First-principles data

1. orthorhombic tridymite (SiO2) [C2221]: HSE06 (remark: doubtful) hole effective mass mh* harmonically averaged over directions 2.132 m0
2. Mg3SnSe2Te2 [R3m]: PET-MAD-S 1.6 (machine-learned potential) average volume per atom 25.0 Å3/atom
3. VSe [P63/mmc, #194], under biaxial strain of -2.4% in the (10-10) plane: HSE06 (remark: not the ground state; doubtful) theoretical electronic band gap 0.76 eV
4. BaPd2Si [Pmmn, #59]: r²SCAN mass density 6.870 g/cm3, average nearest-neighbor distance 2.702 Å, lattice constant a 4.310 Å, unit cell dimension b 6.871 Å, length of lattice vector c 6.175 Å, mean Pd-site bond distance (CN = 6) 2.615 Å
5. LaGa2Sb [P4/mmm, #123]: SevenNet-l3i5 (machine-learned potential) lowest Γ-point phonon frequency excluding acoustic modes (imaginary reported as negative) -53.14 cm⁻¹
6. Re3Ir [Pm-3m], +1% biaxial strain in the (001) plane: HSE12 theoretical electronic band gap 0.00 eV
7. CoAu2CuIn2 [P3m1, #156]: LDA density of states within about 0.2 eV of the Fermi energy 0.619 states/eV per atom, highest spin moment of any atom 0.002 μB
8. Ca2SnN2 [C2/m, #12]: HSE06 theoretical electronic band gap 0.00 eV
9. TiCo6Al6 [Immm, #71], under biaxial strain of +2% in the (001) plane: PBEsol longest Ti–neighbour distance in the first coordination sphere 3.157 Å, ε⊥ (normal to the (001) plane) -1.474 %
10. A15 V3Pd [Pm-3n], +1.5% uniaxial strain along [111]: WC density of states within about 0.2 eV of the Fermi energy 1.616 states/eV per atom
11. Y2ZnAl [P4/mmm]: PET-OMat-S (machine-learned potential) elastic constant C44 57.07 GPa, ν_VRH 0.263, longitudinal acoustic velocity (polycrystalline average) 4.647 km/s, S-wave velocity of the polycrystalline material 2.635 km/s, Debye temperature from elastic constants 305.9 K
12. Mg3Zn4Se7 [R3m]: r²SCAN CBM effective mass 0.16 m0
13. Pb2SiO4 [Pnma, #62]: r²SCAN lattice constant a 7.455 Å, unit cell dimension b 5.522 Å, length of lattice vector c 10.47 Å, mass density 7.807 g/cm3, average nearest-neighbor distance 1.823 Å; vs experiment: Pb2SiO4 (P2/m): density = 7600 kg/m³
14. Ir7Pd2 [P-62m], on the lattice of Ni7Pd2: MGGAC density of states within about 0.2 eV of the Fermi energy 0.964 states/eV per atom
15. Co2Au3In2Bi [Pmm2]: LDA theoretical electronic band gap 0.00 eV
16. NaCl-type PuSb, +2.25% equibiaxial strain in (001), other strain components zero: mBEEF theoretical electronic band gap 0.00 eV
17. Zr3Au [P4/mmm]: OFR2 formation enthalpy -0.32 eV atom⁻¹
18. HfSiGe2 [Amm2, #38]: PBEsol density of states within about 0.2 eV of the Fermi energy 0.460 states/eV per atom
19. rhombohedral graphite (C) [R-3m], +1% uniaxial strain along [0001]: rev-vdW-DF2 E(ε) − E(0) 0.054 meV per atom, uniaxial stress (tension positive) 0.373 GPa
20. rutile CrO2: PBEsol+DMFT (remark: not the ground state) largest local d moment surviving at long times in the paramagnet 1.918 μB, largest instantaneous d-shell magnetic moment 2.358 μB
21. TaNb3O8F4 [Pmm2, #25]: r²SCAN (remark: doubtful) CBM effective mass 0.66 m0
22. SrPb2As2 [P-3m1, #164]: PBEsol (remark: without LO-TO splitting) highest phonon wavenumber at q = 0 (without LO–TO splitting) 128 cm⁻¹
23. In3Ga4SbAs6 [Cm, #8], under biaxial strain of +1% in the (001) plane: BEEF-vdW theoretical electronic band gap 0.00 eV
24. Li4AlGa3O8 [P1]: PBEsol hole effective mass mh* harmonically averaged over directions 1.227 m0
25. Na2AlGaSSe3 [P1, #1]: HSE06 average volume per atom 25.6 Å3/atom
26. CBr2Se4 [Pna21]: MACE-MPA-0+D3(BJ) (machine-learned potential) (remark: doubtful: it relaxed to a cell whose proportions differ from the given one's by over 8%; without LO-TO splitting) highest phonon wavenumber at q = 0 (without LO–TO splitting) 738 cm⁻¹
27. HfTiZr4Sn4 [P4/m, #83], same cell size and shape as HfTiZr4Ga4: r²SCAN (remark: doubtful) density of states within about 0.2 eV of the Fermi energy 0.755 states/eV per atom
28. Pt2NiAl3 [P-4m2, #115], pressurized to 16 GPa: LAK density of states within about 0.2 eV of the Fermi energy 0.441 states/eV per atom
29. Co8Pt [I4/mmm, #139], uniaxially strained by +1% along [110], zero transverse strain: r²SCAN net magnetization 1.67 μB/atom
30. Mg2IrRhZn4 [Amm2, #38]: HSE06 average volume per atom 16.6 Å3/atom
31. Ba4PTe2Br [I4/mmm]: MS-B86bl hole effective mass mh* harmonically averaged over directions 0.687 m0
32. W3Co2Al3 [P-62m, #189], under biaxial strain of +2.4% in the (11-20) plane: SOGGA average volume per atom 14.3 Å3/atom